First-principles data

nitrided SiO2 on 4H-SiC(11-20), interstitial H (charge +1; 1.9 Å into the 4H-SiC from the interface; nearest its centre are H at 0.0 Å, N at 1.0 Å and Si at 2.0 Å) in a stack by PBEsol on HSE06 geometries (remark: atoms' shifts narrowly missed their lab check; one small model of the interface) → initial-state C 1s binding-energy shift caused by the defect (mean over 2 atoms 3.4 Å from the defect's centre) 0.57 eV